1. trigonal AlIn2P3 (P-3m1), -3% (0001) biaxial strain: DFT (LDA) density of states within about 0.2 eV of the Fermi level 0.503 states/eV per atom
2. hexagonal PdSrP (P-6m2): LAK density of states within about 0.2 eV of the Fermi level 0.404 states/eV per atom, mean Fermi velocity 6.654 10⁵ m/s
3. tetragonal Cu4Zn5 (I4/mmm), under 8 GPa: DFT (LDA) density of states within about 0.2 eV of the Fermi level 0.204 states/eV per atom
4. trigonal V5Ti (P-3m1): DFT-PBEsol density of states within about 0.2 eV of the Fermi level 1.734 states/eV per atom, shear modulus (Hill average) 22.83 GPa, Young's modulus (Hill average) 65.67 GPa, elastic constant C11 206.0 GPa, elastic constant C12 176.3 GPa, elastic constant C13 151.9 GPa
5. monoclinic MoV2Te6 (C2/m): DFT (LDA) (remark: doubtful) density of states within about 0.2 eV of the Fermi level 0.432 states/eV per atom
6. cubic Ni4CdSc (F-43m): DFT-PBEsol density of states within about 0.2 eV of the Fermi level 0.688 states/eV per atom
7. orthorhombic In2Ba (Imma): DFT-PBEsol density of states within about 0.2 eV of the Fermi level 0.224 states/eV per atom
8. monoclinic CoZr2Si2 (C2/m), -0.8% uniaxial strain parallel to [010]: DFT-PBEsol density of states within about 0.2 eV of the Fermi level 0.708 states/eV per atom, energy relative to the unstrained cell 0.630 meV/atom, uniaxial stress, positive in tension -1.486 GPa
9. tetragonal Cu3Ti2Ca (P4/mmm): MS1 density of states within about 0.2 eV of the Fermi level 0.704 states/eV per atom, spin polarisation near the Fermi level 10.02 %, largest spin moment on one atom 0.615 μB
10. Zr3TiIn2C2 (P3m1): DFT-HSE06 density of states within about 0.2 eV of the Fermi level 0.219 states/eV per atom
11. MoZn5 (Cmmm): DFT-HSE06 density of states within about 0.2 eV of the Fermi level 0.270 states/eV per atom
12. cubic Cr2Ti (Fd-3m), -0.5% uniaxial strain parallel to [111]: EV93 density of states within about 0.2 eV of the Fermi level 0.521 states/eV per atom
13. orthorhombic Cu2GeSe3 (Imm2), +0.5% biaxial strain in the (010) plane: TM density of states within about 0.2 eV of the Fermi level 0.146 states/eV per atom
14. tetragonal ZnNiIrMo (I-4m2), at the lattice parameters of TaIrNiZn: DFT-PBEsol density of states within about 0.2 eV of the Fermi level 0.887 states/eV per atom, mean Fermi velocity 2.231 10⁵ m/s, largest spin moment on one atom 0.000 μB, Drude plasma energy (mean over directions) 3.617 eV, Drude plasma energy (in the basal plane) 3.963 eV, resistivity times mean free path, ρλ (mean over directions) 10.96 10⁻¹⁶ Ω m²
15. Y2LiSi2 (P4/mbm), on the lattice of Y2IrSi2: DFT-HSE06 (remark: doubtful) density of states within about 0.2 eV of the Fermi level 0.397 states/eV per atom
16. tetragonal NbHfTi2C4 (P4mm), at the lattice parameters of Ti2TaNbC4: r2SCAN+SOC density of states within about 0.2 eV of the Fermi level 0.223 states/eV per atom
17. cubic Ag3Pt (Pm-3m), +2% uniaxial strain parallel to [111]: DFT-r2SCAN density of states within about 0.2 eV of the Fermi level 0.279 states/eV per atom, mean Fermi velocity 9.936 10⁵ m/s, energy relative to the unstrained cell 3.063 meV/atom, uniaxial stress, positive in tension 2.931 GPa
18. D019 YMg3 (P63/mmc): rev-vdW-DF2 density of states within about 0.2 eV of the Fermi level 0.742 states/eV per atom
19. RhCu5 (P4/mmm), on the lattice of AuCu5: DFT-r2SCAN density of states within about 0.2 eV of the Fermi level 0.696 states/eV per atom, Drude plasma energy (mean over directions) 5.561 eV, Drude plasma energy (in the basal plane) 5.972 eV, Drude plasma energy (along c) 4.632 eV, resistivity times mean free path, ρλ (mean over directions) 8.557 10⁻¹⁶ Ω m², resistivity times mean free path, ρλ (in the basal plane) 7.219 10⁻¹⁶ Ω m²
20. trigonal AlIr (P3m1), at the lattice parameters of NiAl: rSCAN density of states within about 0.2 eV of the Fermi level 0.461 states/eV per atom
21. Ir4Cu3 (R3): optB88-vdW density of states within about 0.2 eV of the Fermi level 1.000 states/eV per atom
22. Pd2AgZn (Fm-3m), at 16 GPa: DFT (LDA) density of states within about 0.2 eV of the Fermi level 0.169 states/eV per atom, mean Fermi velocity 10.33 10⁵ m/s
23. orthorhombic Al5RhMoNb (Pmm2): DFT-PBEsol density of states within about 0.2 eV of the Fermi level 0.551 states/eV per atom, shear modulus (Hill average) 73.67 GPa, Young's modulus (Hill average) 190.7 GPa, Poisson's ratio (Hill average) 0.294, longitudinal speed of sound in a polycrystal 6.543 km/s, transverse speed of sound in a polycrystal 3.534 km/s
24. trigonal SnHfS3Te (P3m1): r2SCAN+rVV10 density of states within about 0.2 eV of the Fermi level 0.217 states/eV per atom
25. SrAg3Si2 (P6/mmm): DFT-r2SCAN density of states within about 0.2 eV of the Fermi level 0.462 states/eV per atom, Drude plasma energy (mean over directions) 5.400 eV, Drude plasma energy (in the basal plane) 5.167 eV, Drude plasma energy (along c) 5.840 eV, resistivity times mean free path, ρλ (mean over directions) 12.53 10⁻¹⁶ Ω m², resistivity times mean free path, ρλ (in the basal plane) 12.70 10⁻¹⁶ Ω m²
26. tetragonal Sn3CuBa (I4mm): DFT (LDA) density of states within about 0.2 eV of the Fermi level 0.291 states/eV per atom
27. rhombohedral Al3WTa2 (R-3m), at the lattice parameters of Hf2WAl3: DFT-r2SCAN density of states within about 0.2 eV of the Fermi level 0.613 states/eV per atom, Drude plasma energy (mean over directions) 3.857 eV, Drude plasma energy (in the basal plane) 3.889 eV, Drude plasma energy (along c) 3.791 eV, resistivity times mean free path, ρλ (mean over directions) 13.88 10⁻¹⁶ Ω m², resistivity times mean free path, ρλ (in the basal plane) 13.82 10⁻¹⁶ Ω m²
28. hexagonal Sn2Ag3Pd3 (P-6m2): AM05 density of states within about 0.2 eV of the Fermi level 0.427 states/eV per atom
29. TaNb4Mo (Cmmm), +1% uniaxial strain along [100]: DFT (LDA) density of states within about 0.2 eV of the Fermi level 1.219 states/eV per atom
30. orthorhombic AlCd4 (Immm): DFT (LDA) (remark: doubtful) density of states within about 0.2 eV of the Fermi level 0.310 states/eV per atom
31. rhombohedral ordered CdSe0.75Te0.25 (R-3m): DFT (LDA) density of states within about 0.2 eV of the Fermi level 0.258 states/eV per atom
32. tetragonal Al2ZnPdSr (I4mm): r2SCAN-L density of states within about 0.2 eV of the Fermi level 0.512 states/eV per atom